Calculated properties

r²SCAN gives the asymmetric 61.9° grain boundary (1 -5 5)/(-7 -1 1) (Σ17) in bcc Ta (remark: may depend on the cell's size) an interface excess volume per area of 0.17 Å and a nearest-neighbor Ta-Ta distance (shortest) of 2.55 Å.